r2SCAN predicts that Ca4PS2Cl (I4/mmm) has a cell parameter a of 5.733 Å, a cell parameter along the c axis of 11.66 Å, a density of 2.522 g/cm^3, a mean nearest-neighbour (NN) spacing of 2.826 Å and an average nearest-neighbor distance around Ca (CN = 6) of 2.884 Å.
r2SCAN predicts that Pb substituting for Ga in Sr6RhGa2 (P31m) (1 in 6) has a cell parameter a of 8.958 Å, a cell parameter along the c axis of 4.466 Å, a mean distance between the dopant and its 9 nearest neighbours of 3.520 Å and an atomic volume change ΔΩ/Ω_0 of 0.983 %.
r2SCAN predicts that K substituting for Cs in ordered Cs0.5Rb0.5ZnP (P-3m1) (1 out of 4) has a cell parameter a of 4.086 Å, a cell parameter along the c axis of 11.13 Å, a mean distance between the dopant and its 18 nearest neighbours of 3.822 Å and an atomic volume change ΔΩ/Ω_0 of -1.415 %.
r2SCAN+D3(BJ) predicts that As substituting for S (site 3 of 8) in niobium tungsten sulfide NbWS4 (R3m) (1 out of 24) has a cell parameter a of 3.248 Å, a cell parameter along the c axis of 73.19 Å, a mean distance between the dopant and its 3 nearest neighbours of 2.612 Å and an atomic volume change ΔΩ/Ω_0 of 0.345 %.
r2SCAN gives Ru substituting for Ge in kesterite copper zinc germanium sulfide (1 out of 4) a cell parameter a of 5.297 Å, a cell parameter along the c axis of 10.51 Å, a mean distance between the dopant and its 4 nearest neighbours of 2.247 Å and an atomic volume change ΔΩ/Ω_0 of -0.508 %.
r2SCAN predicts that Cs3TeO4F (P-43m) has a cell parameter a of 6.180 Å.
r2SCAN predicts that Fe substituting for V in HfTi3VN5 (R3m) (1 in 4) (remark: doubtful: the cells may be in different spin or electronic states, so their differences needn't come from the stated change) has a cell parameter a of 3.055 Å, a cell parameter along the c axis of 36.74 Å, a mean distance between the dopant and its 6 nearest neighbours of 2.171 Å and an atomic volume change ΔΩ/Ω_0 of 1.398 %.
PBEsol predicts that Cs4TeHI (I4mm) has a cell parameter a of 5.639 Å, a cell parameter along the c axis of 19.88 Å, a density of 4.136 g/cm^3, a mean nearest-neighbour (NN) spacing of 3.299 Å and a shortest interatomic distance of 2.905 Å.
PBEsol gives Mn2Fe4Ni intermetallic (R-3m) a cell parameter a of 2.419 Å, a cell parameter along the c axis of 41.71 Å, a density of 9.238 g/cm^3, a mean nearest-neighbour (NN) spacing of 2.383 Å and a shortest interatomic distance of 2.374 Å.
r2SCAN gives Pt substituting for Cu in Ag5Cu intermetallic (P-3m1) (1 out of 4) a cell parameter a of 2.864 Å, a cell parameter along the c axis of 13.93 Å, a mean distance between the dopant and its 12 nearest neighbours of 2.811 Å and an atomic volume change ΔΩ/Ω_0 of 0.608 %.
r2SCAN predicts that CaYSeS (R3m) has a cell parameter a of 4.011 Å, a cell parameter along the c axis of 20.04 Å, a density of 4.283 g/cm^3, a mean nearest-neighbour (NN) spacing of 2.823 Å and a shortest interatomic distance of 2.792 Å.
HSE06 predicts that ordered ZnS0.25Se0.25Te0.5 (R3m) has a cell parameter a of 4.147 Å and a cell parameter along the c axis of 40.59 Å.
HSE06 gives ordered In0.25Ga0.25Al0.5P (I-42m) a cell parameter a of 5.584 Å, a cell parameter along the c axis of 11.10 Å, a density of 3.476 g/cm^3, a mean nearest-neighbour (NN) spacing of 2.391 Å and a shortest interatomic distance of 2.367 Å.
r2SCAN predicts that Y8GeSe3S3 (R-3m) has a cell parameter a of 7.961 Å and a cell parameter along the c axis of 19.76 Å.
HSE06 gives S substituting for O (site 2 of 3) in orthorhombic Ba2SiO4 (Pnma) (1 in 16) a cell parameter a of 7.804 Å, a b of 5.811 Å, a cell parameter along the c axis of 10.33 Å, an average distance from the dopant atom to the nearest neighboring atom of 2.076 Å and an atomic volume change ΔΩ/Ω_0 of 4.525 %.
HSE06 predicts that vanadium substituting for Si (site 5 of 5) in triclinic CaSi2O5 (1 out of 8) has a cell parameter a of 6.553 Å, a b of 7.317 Å, a cell parameter along the c axis of 7.643 Å, a mean distance between the dopant and its 4 nearest neighbours of 1.766 Å and an atomic volume change ΔΩ/Ω_0 of 1.939 %.
r2SCAN predicts that the titanium aluminum carbide Ti2AlC (R3m) has a cell parameter a of 3.050 Å, a cell parameter along the c axis of 20.66 Å, a density of 4.033 g/cm^3, a mean nearest-neighbour (NN) spacing of 2.297 Å and a shortest interatomic distance of 2.092 Å. Measurements on Ti2AlC (211 MAX phase, P63/mmc) find a density of 4.1 g/cm³.
r2SCAN predicts that W2Mo2Si6GeC9 (R3m) (middle pair) has a cell parameter a of 6.254 Å, a cell parameter along the c axis of 42.63 Å and a d_min(Ge–Ge) of 4.617 Å.
r2SCAN predicts that B substituting for Si in magnesium orthosilicate (Mg2SiO4) (Cmc21) (1 out of 6) has a cell parameter a of 2.790 Å, a b of 9.503 Å, a cell parameter along the c axis of 9.342 Å, a mean distance between the dopant and its 6 nearest neighbours of 2.044 Å and an atomic volume change ΔΩ/Ω_0 of 2.046 %.
r2SCAN predicts that Zr substituting for V in CsVN2 (Fd-3m) (1 in 8) has a cell parameter a of 8.441 Å, a mean distance between the dopant and its 4 nearest neighbours of 2.022 Å and an atomic volume change ΔΩ/Ω_0 of 4.545 %.
r2SCAN gives CuGe2As3 (Cm) a cell parameter a of 6.879 Å, a b of 11.84 Å and a cell parameter along the c axis of 3.971 Å.
PBEsol predicts that Pb substituting for Si in MnP-type platinum silicide (25% Pb-doped) has a cell parameter a of 5.839 Å, a b of 3.659 Å, a cell parameter along the c axis of 6.250 Å, a mean distance between the dopant and its 8 nearest neighbours of 2.889 Å and an atomic volume change ΔΩ/Ω_0 of 12.07 %.
r2SCAN gives the hafnium nickel phosphide HfNiP (P63/mmc) a cell parameter a of 3.699 Å, a cell parameter along the c axis of 7.216 Å, a density of 10.41 g/cm^3, a mean nearest-neighbour (NN) spacing of 2.356 Å and a shortest interatomic distance of 2.136 Å.
r2SCAN predicts that Ti2RhPtAg2Al2 (P-4m2) has a cell parameter a of 4.427 Å, a cell parameter along the c axis of 6.284 Å, a density of 8.943 g/cm^3, a mean nearest-neighbour (NN) spacing of 2.709 Å and an average nearest-neighbor distance around Ag (CN = 8) of 2.715 Å.
HSE06 predicts that ordered Mg0.5Cd0.25Zn0.25Te (R3m) has a cell parameter a of 4.526 Å and a cell parameter along the c axis of 44.56 Å.
HSE06 gives magnesium orthovanadate (Mg3V2O8) (R-3m) a cell parameter a of 5.997 Å and a cell parameter along the c axis of 13.71 Å.
r2SCAN predicts that Nb2V3Rh intermetallic (P63/mmc) has a cell parameter a of 5.009 Å and a cell parameter along the c axis of 8.350 Å.
r2SCAN gives the palladium zinc silicide Pd6ZnSi (I4/mmm) a cell parameter a of 4.069 Å, a cell parameter along the c axis of 13.77 Å, a density of 10.67 g/cm^3, a mean nearest-neighbour (NN) spacing of 2.597 Å and a shortest interatomic distance of 2.530 Å.
rVV10 predicts that La substituting for Nb (site 1 of 3) in NbSe2 (P-6m2) (1 in 12) has a cell parameter a of 3.579 Å, a cell parameter along the c axis of 25.43 Å, a mean distance between the dopant and its 6 nearest neighbours of 2.948 Å and an atomic volume change ΔΩ/Ω_0 of 3.852 %.
r2SCAN gives O substituting for N (site 3 of 6) in Ta5W2CN6 (P3m1) (4.17% O-doped) a cell parameter a of 2.936 Å, a cell parameter along the c axis of 20.08 Å, a mean distance between the dopant and its 6 nearest neighbours of 2.263 Å and an atomic volume change ΔΩ/Ω_0 of 0.095 %.
r2SCAN predicts that Ca2AsH (Cmcm) has a cell parameter a of 4.116 Å, a b of 12.66 Å and a cell parameter along the c axis of 6.478 Å.
r2SCAN+D3(BJ) predicts that Te substituting for S in TaSn3SSe7 (P3m1) (1 out of 4) has a cell parameter a of 3.736 Å, a cell parameter along the c axis of 25.01 Å, a mean distance between the dopant and its 3 nearest neighbours of 2.856 Å and an atomic volume change ΔΩ/Ω_0 of 1.681 %.